IGZO [P2/m, No. 10], aluminum–vacancy complex (AlGa–VIn), Ga and Zn ordered in rows, charge -3, on the In site with 6 O at 2.15 to 2.21 Å, atom: In with 6 O at 2.06 to 2.34 Å, 3.2 Å from the defect by HSE06 ΔSCF on r2SCAN geometries (remark: such values missed their lab check, which had only other elements) => In 3d binding energy shift with respect to the corresponding site in the pristine bulk -1.23 eV, In 3d core-level binding energy shift relative to the average over In sites in the perfect crystal -1.26 eV
amorphous In-Ga-Zn oxide (In:Ga:Zn = 2:1:2), In atom (with a share of the trapped electrons; neighbours O at 2.15, 2.19, 2.19 and 2.19 Å; nearest metal Zn at 2.76 Å; 1.76 Å from the defect) at an O vacancy (charge 0; the missing O was bonded to 1 In, 1 Ga and 1 Zn; nearest metals Zn at 1.7 Å, In at 1.8 Å, Ga at 2.4 Å, Zn at 2.9 Å and In at 3.2 Å) by r2SCAN ΔSCF (remark: not checked against measurements; a learned potential made the glass) => ΔE_B(In 3d) with respect to the pristine-film In average -0.58 eV
a-SiO2/a-InGaZnO4 stack, In atom (bonded to 5 O at 1.98 to 2.24 Å; 0.2 Å into the amorphous SiO2 from the interface) in a stack by r2SCAN ΔSCF on HSE06 geometries (remark: atoms' shifts narrowly missed their lab check; one small model of the interface; includes this model's interface dipole) => In 3d binding energy shift relative to the average inside the amorphous InGaZnO4 0.31 eV
a-In-Ga-O (cation ratio In:Ga = 2:1), In atom (with a share of the trapped electrons; neighbours O at 2.18, 2.18, 2.18 and 2.21 Å; nearest metal In at 2.82 Å; 1.88 Å from the defect) at an O vacancy holding one H (charge -1; as H on metal; the missing O was bonded to 2 In and 1 Ga; nearest metals In at 1.4 Å, In at 1.9 Å, Ga at 2.2 Å, In at 3.4 Å and In at 3.4 Å) by HSE06 ΔSCF on r2SCAN geometries (remark: not checked against measurements; a learned potential made the glass; metals trap two of the electrons, and in HSE06 such forms are almost never as stable as charge +1; without the cell's charged background, about 0.2 eV higher per unit of positive charge) => ΔE_B(In 3d) with respect to the pristine-film In average -0.25 eV
a-In-Zn-O (cation ratio In:Zn = 1:1), In atom (neighbours O at 2.10, 2.12, 2.13, 2.31 and 2.41 Å; H at 1.82 Å; nearest metal Zn at 3.11 Å; 1.82 Å from the defect) at interstitial H (charge -1; as H on metal; nearest metals In at 1.8 Å, In at 2.0 Å, In at 2.9 Å, In at 2.9 Å and In at 3.0 Å) by r2SCAN ΔSCF (remark: not checked against measurements; a learned potential made the glass; usually not the lowest form at this charge; without the cell's charged background, about 0.2 eV higher per unit of positive charge) => ΔE_B(In 3d) with respect to the pristine-film In average -0.40 eV
a-In–Ga–Zn–O with cation ratio In:Ga:Zn = 1:1:4, In atom (with a share of the trapped electrons; neighbours O at 2.08, 2.11 and 2.12 Å; nearest metal In at 2.76 Å; 3.77 Å from the defect) at interstitial H (charge -1; as a hydroxyl; nearest metals Zn at 2.4 Å, Zn at 2.4 Å, Ga at 3.1 Å, In at 3.4 Å and Ga at 3.4 Å) by HSE06 ΔSCF on r2SCAN geometries (remark: not checked against measurements; a learned potential made the glass; metals trap two of the electrons, and in HSE06 such forms are almost never as stable as charge +1; without the cell's charged background, about 0.2 eV higher per unit of positive charge) => ΔE_B(In 3d) with respect to the pristine-film In average -0.35 eV
a-In-Ga-O (cation ratio In:Ga = 3:1), In atom (with a share of the trapped electrons; neighbours O at 2.11, 2.16 and 2.19 Å; nearest metal In at 2.77 Å; 4.14 Å from the defect) at interstitial H (charge -1; as a hydroxyl; nearest metals In at 2.4 Å, In at 2.5 Å, In at 2.6 Å, Ga at 2.9 Å and In at 2.9 Å) by r2SCAN ΔSCF (remark: not checked against measurements; a learned potential made the glass; it may ionize in a larger cell; metals trap two of the electrons, and in HSE06 such forms are almost never as stable as charge +1; without the cell's charged background, about 0.2 eV higher per unit of positive charge) => ΔE_B(In 3d) with respect to the pristine-film In average -0.55 eV
a-In-Ga-O (cation ratio In:Ga = 1:1), In atom (with a share of the trapped electrons; neighbours O at 2.16, 2.17 and 2.32 Å; nearest metal In at 2.93 Å; 1.85 Å from the defect) at an O vacancy (charge 0; the missing O was bonded to 2 In and 1 Ga; nearest metals In at 1.8 Å, In at 2.3 Å, Ga at 3.0 Å, Ga at 3.1 Å and Ga at 3.3 Å) by HSE06 ΔSCF on r2SCAN geometries (remark: not checked against measurements; a learned potential made the glass) => ΔE_B(In 3d) with respect to the pristine-film In average -0.51 eV
cubic indium(III) oxide, arsenic substituting for oxygen (AsO), charge +1, atom: In with 4 O at 2.08 to 2.18 Å and 1 As at 2.40 Å, 2.4 Å from the defect by r2SCAN ΔSCF (remark: such values missed their lab check, which had only other elements) => In 3d binding energy shift with respect to the corresponding site in the pristine bulk 0.34 eV, In 3d core-level binding energy shift relative to the average over In sites in the perfect crystal 0.35 eV, In 3d BE shift due to initial-state effects, relative to the same lattice site in the pristine bulk 0.71 eV, final-state relaxation contribution to the In 3d BE shift from the perfect-lattice value at the same site -0.37 eV
a-In–Ga–Zn–O with cation ratio In:Ga:Zn = 3:1:2, In atom (neighbours O at 2.05, 2.12, 2.18, 2.23, 2.27 and 2.35 Å; nearest metal Zn at 3.07 Å), defect-free, quenched sample 6 by LAK ΔSCF on r2SCAN geometries (remark: not checked against measurements; a learned potential made the glass) => ΔE_B(In 3d) with respect to the pristine-film In average -0.06 eV
a-In–Ga–Zn–O with cation ratio In:Ga:Zn = 3:1:1, In atom (neighbours O at 2.03, 2.04, 2.08 and 2.12 Å; nearest metal In at 3.22 Å; 2.35 Å from the defect) at an O vacancy (charge +2; the missing O was bonded to 4 In; nearest metals In at 2.4 Å, Ga at 2.4 Å, In at 2.6 Å, In at 2.7 Å and In at 2.7 Å) by HSE06 ΔSCF on r2SCAN geometries (remark: not checked against measurements; a learned potential made the glass; the structure isn't a minimum in HSE06; without the cell's charged background, about 0.2 eV higher per unit of positive charge) => ΔE_B(In 3d) with respect to the pristine-film In average 0.87 eV
amorphous In-Ga-Zn oxide (In:Ga:Zn = 5:1:3), In atom (with a share of the trapped electrons; neighbours O at 2.17, 2.19 and 2.27 Å; nearest metal Zn at 2.76 Å; 1.35 Å from the defect) at an O vacancy (charge 0; the missing O was bonded to 2 In and 2 Zn; nearest metals In at 1.4 Å, Zn at 1.8 Å, Zn at 2.6 Å, In at 2.6 Å and Zn at 3.1 Å) by r2SCAN ΔSCF (remark: not checked against measurements; a learned potential made the glass) => ΔE_B(In 3d) with respect to the pristine-film In average 0.07 eV
a-In–Ga–Zn–O with cation ratio In:Ga:Zn = 5:1:6, In atom (with a share of the trapped electrons; neighbours O at 2.16, 2.19 and 2.21 Å; nearest metal Zn at 2.64 Å; 3.49 Å from the defect) at interstitial H (charge -1; as a hydroxyl; nearest metals Zn at 2.4 Å, Zn at 2.5 Å, Zn at 2.5 Å, Ga at 2.7 Å and In at 2.8 Å) by HSE06 ΔSCF on r2SCAN geometries (remark: not checked against measurements; a learned potential made the glass; it may ionize in a larger cell; metals trap two of the electrons, and in HSE06 such forms are almost never as stable as charge +1; includes a lasting rearrangement of the glass; without the cell's charged background, about 0.2 eV higher per unit of positive charge) => ΔE_B(In 3d) with respect to the pristine-film In average -0.50 eV
amorphous In-Ga-Zn oxide (In:Ga:Zn = 2:1:1), In atom (neighbours O at 2.04, 2.09, 2.14 and 2.17 Å; nearest metal Zn at 3.25 Å; 2.22 Å from the defect) at an O vacancy (charge +2; the missing O was bonded to 2 In and 1 Ga; nearest metals In at 2.2 Å, Ga at 2.7 Å, Zn at 2.7 Å, In at 2.7 Å and Zn at 3.0 Å) by HSE06 ΔSCF on r2SCAN geometries (remark: not checked against measurements; a learned potential made the glass; without the cell's charged background, about 0.2 eV higher per unit of positive charge) => ΔE_B(In 3d) with respect to the pristine-film In average 0.92 eV
a-In–Ga–Zn–O with cation ratio In:Ga:Zn = 1:1:2, In atom (neighbours O at 2.08, 2.10, 2.12 and 2.12 Å; H at 1.82 Å; nearest metal In at 3.08 Å; 1.82 Å from the defect) at interstitial H (charge -1; as H on metal; nearest metals In at 1.8 Å, In at 1.9 Å, Zn at 2.2 Å, Zn at 2.9 Å and Zn at 3.2 Å) by HSE06 ΔSCF on r2SCAN geometries (remark: not checked against measurements; a learned potential made the glass; usually not the lowest form at this charge; includes a lasting rearrangement of the glass; without the cell's charged background, about 0.2 eV higher per unit of positive charge) => ΔE_B(In 3d) with respect to the pristine-film In average -0.45 eV
a-In–Ga–Zn–O with cation ratio In:Ga:Zn = 1:3:2, In atom (neighbours O at 2.06, 2.12, 2.15 and 2.17 Å; H at 1.82 Å; nearest metal Zn at 2.95 Å; 1.82 Å from the defect) at interstitial H (charge -1; as H on metal; nearest metals In at 1.8 Å, Ga at 2.7 Å, Ga at 2.7 Å, Zn at 2.8 Å and Zn at 2.9 Å) by HSE06 ΔSCF on r2SCAN geometries (remark: not checked against measurements; a learned potential made the glass; usually not the lowest form at this charge; without the cell's charged background, about 0.2 eV higher per unit of positive charge) => ΔE_B(In 3d) with respect to the pristine-film In average -0.60 eV
amorphous In-Zn oxide (In:Zn = 1:2), In atom (neighbours O at 2.03, 2.15, 2.23 and 2.23 Å; H at 1.79 Å; nearest metal Zn at 2.87 Å; 1.79 Å from the defect) at an O vacancy holding one H (charge -1; as H on metal; the missing O was bonded to 4 In; nearest metals In at 1.9 Å, In at 2.2 Å, In at 2.3 Å, In at 2.7 Å and Zn at 2.9 Å) by LAK ΔSCF on r2SCAN geometries (remark: not checked against measurements; a learned potential made the glass; it may ionize in a larger cell; metals trap two of the electrons, and in HSE06 such forms are almost never as stable as charge +1; without the cell's charged background, about 0.2 eV higher per unit of positive charge) => ΔE_B(In 3d) with respect to the pristine-film In average -0.05 eV
a-In–Ga–Zn–O with cation ratio In:Ga:Zn = 1:4:1, In atom (neighbours O at 2.01, 2.03, 2.12, 2.17 and 2.57 Å; nearest metal Ga at 3.05 Å; 2.51 Å from the defect) at an O vacancy (charge +2; the missing O was bonded to 2 In and 1 Ga; nearest metals Ga at 2.2 Å, In at 2.5 Å, In at 2.6 Å, Ga at 3.1 Å and In at 3.4 Å) by HSE06 ΔSCF on r2SCAN geometries (remark: not checked against measurements; a learned potential made the glass; without the cell's charged background, about 0.2 eV higher per unit of positive charge) => ΔE_B(In 3d) with respect to the pristine-film In average 0.33 eV
a-Al2O3/a-InGa3Zn2O8 stack, In atom (bonded to 6 O at 2.06 to 2.34 Å; 5.2 Å into the amorphous InGa3Zn2O8 from the interface) in a stack by PBEsol ΔSCF on HSE06 geometries (remark: atoms' shifts narrowly missed their lab check; one small model of the interface) => In 3d binding energy shift relative to the average inside the amorphous InGa3Zn2O8 -0.30 eV, initial-state contribution to the In 3d core-level shift relative to the mean line inside the amorphous InGa3Zn2O8 -0.36 eV, core-hole screening contribution to the In 3d shift with respect to the average line in the interior of the amorphous InGa3Zn2O8 0.06 eV
a-In–Ga–Zn–O with cation ratio In:Ga:Zn = 10:1:1, In atom (neighbours O at 2.13, 2.13, 2.18, 2.22, 2.23 and 2.29 Å; nearest metal Ga at 3.10 Å), defect-free, quenched sample 2 by HSE06 ΔSCF on r2SCAN geometries (remark: not checked against measurements; a learned potential made the glass) => ΔE_B(In 3d) with respect to the pristine-film In average 0.15 eV
a-In–Ga–Zn–O with cation ratio In:Ga:Zn = 1:2:1, In atom (with a share of the trapped electrons; neighbours O at 2.12, 2.16, 2.18 and 2.46 Å; nearest metal Ga at 2.67 Å; 1.44 Å from the defect) at an O vacancy (charge 0; the missing O was bonded to 1 In, 2 Ga and 1 Zn; nearest metals In at 1.4 Å, Ga at 1.8 Å, Zn at 2.5 Å, Ga at 2.5 Å and Ga at 3.5 Å) by LAK ΔSCF on r2SCAN geometries (remark: not checked against measurements; a learned potential made the glass) => ΔE_B(In 3d) with respect to the pristine-film In average -0.09 eV
a-In–Ga–Zn–O with cation ratio In:Ga:Zn = 4:2:3, In atom (neighbours O at 2.05, 2.05, 2.06 and 2.16 Å; nearest metal Zn at 3.24 Å; 3.5 Å from the defect) at an O vacancy (charge +2; the missing O was bonded to 2 In, 1 Ga and 1 Zn; nearest metals Zn at 2.0 Å, In at 2.2 Å, Ga at 2.3 Å, In at 2.6 Å and Zn at 3.1 Å) by HSE06 ΔSCF on r2SCAN geometries (remark: not checked against measurements; a learned potential made the glass; without the cell's charged background, about 0.2 eV higher per unit of positive charge) => ΔE_B(In 3d) with respect to the pristine-film In average 0.78 eV
amorphous In-Zn oxide (In:Zn = 2:1), random atom, defect-free by LAK ΔSCF on r2SCAN geometries (remark: not checked against measurements; a learned potential made the glass) => mean In 3d core-level binding-energy shift over 4 sites (relative to the In mean in the defect-free film) -0.10 eV, shift in In 3d core-electron binding energy (ΔCEBE) from the In average of the film without defects, minimum of 4 sites -0.26 eV, highest In 3d core-level shift among 4 sites, relative to the mean In 3d binding energy of the defect-free film 0.04 eV, 1σ width of the In 3d core-level shift (CLS) distribution for 4 sites 0.13 eV, mean O 1s core-level binding-energy shift over 16 sites (relative to the O mean in the defect-free film) 0.00 eV, shift in O 1s core-electron binding energy (ΔCEBE) from the O average of the film without defects, minimum of 16 sites -0.53 eV
amorphous HfO2 on amorphous InGa3Zn2O8, In atom (bonded to 5 O at 2.04 to 2.19 Å; 3.1 Å from the defect's centre; 3.4 Å into the amorphous InGa3Zn2O8 from the interface) at C on O's site with added H (charge +4; spin moment 1 μB; 1.0 Å into the amorphous InGa3Zn2O8 from the interface) in a stack by r2SCAN ΔSCF on HSE06 geometries (remark: atoms' shifts narrowly missed their lab check; one small model of the interface; the mean of any spin-split line; includes a wider rearrangement of the stack; atoms move off their sites; a lower structure may be missing) => In 3d chemical shift relative to the same atom in the absence of the defect 0.68 eV
amorphous In-Ga-Zn oxide (In:Ga:Zn = 4:1:1), In atom (neighbours O at 2.07, 2.11, 2.13, 2.19 and 2.27 Å; nearest metal In at 3.13 Å; 3.12 Å from the defect) at interstitial H (charge +1; as a hydroxyl; nearest metals In at 2.7 Å, In at 2.8 Å, In at 2.9 Å, In at 3.0 Å and In at 3.1 Å) by HSE06 ΔSCF on r2SCAN geometries (remark: not checked against measurements; a learned potential made the glass; includes a lasting rearrangement of the glass; without the cell's charged background, about 0.2 eV higher per unit of positive charge) => ΔE_B(In 3d) with respect to the pristine-film In average -0.40 eV
amorphous In-Ga-Zn oxide (In:Ga:Zn = 1:3:6), In atom (with a share of the trapped electrons; neighbours O at 2.19, 2.19, 2.25, 2.25 and 2.28 Å; nearest metal Zn at 3.01 Å; 3.05 Å from the defect) at interstitial H (charge -1; as a hydroxyl; nearest metals Ga at 2.3 Å, Zn at 2.4 Å, Zn at 2.7 Å, Zn at 2.8 Å and In at 3.0 Å) by LAK ΔSCF on r2SCAN geometries (remark: not checked against measurements; a learned potential made the glass; metals trap two of the electrons, and in HSE06 such forms are almost never as stable as charge +1; without the cell's charged background, about 0.2 eV higher per unit of positive charge) => ΔE_B(In 3d) with respect to the pristine-film In average -0.40 eV
amorphous In-Ga-Zn oxide (In:Ga:Zn = 3:2:1), In atom (with a share of the trapped electrons; neighbours O at 2.16, 2.28, 2.31 and 2.38 Å; nearest metal In at 2.89 Å; 5.52 Å from the defect) at interstitial H (charge -1; as a hydroxyl; nearest metals Ga at 2.3 Å, Zn at 2.5 Å, Ga at 2.6 Å, In at 2.8 Å and In at 2.8 Å) by LAK ΔSCF on r2SCAN geometries (remark: not checked against measurements; a learned potential made the glass; metals trap two of the electrons, and in HSE06 such forms are almost never as stable as charge +1; includes a lasting rearrangement of the glass; without the cell's charged background, about 0.2 eV higher per unit of positive charge) => ΔE_B(In 3d) with respect to the pristine-film In average 0.00 eV